Calculated properties

Within LDA (VWN), bcc indium metal (initial structure: I4/mmm) (remark: doubtful: it includes the strain energy of another functional's geometry) is found to have a total energy with respect to the body-centered cubic phase of 3.67 meV per atom.
Within SevenNet-0 (machine-learned potential), hcp elemental tantalum in P6₃/mmc is found to have a total energy with respect to the body-centered cubic phase of 52.80 meV per atom.
fcc titanium was studied in GFN1-xTB (tight binding), where its total energy with respect to the body-centered cubic phase equals -147.5 meV per atom.
Mo in Fm-3m was studied in optB88-vdW (remark: doubtful: it includes the strain energy of another functional's geometry), where its total energy with respect to the body-centered cubic phase equals 420.0 meV per atom.
Within PET-MAD-S 1.6 (machine-learned potential), alpha-zirconium is found to have a total energy with respect to the body-centered cubic phase of -103.3 meV per atom.
face-centered cubic columbium was studied in ADP (force field), where its total energy with respect to the body-centered cubic phase equals 171.6 meV per atom.
Within TPSS, hcp elemental potassium in P6₃/mmc (remark: doubtful: it includes the strain energy of another functional's geometry) is found to have a total energy with respect to the body-centered cubic phase of 2.21 meV per atom.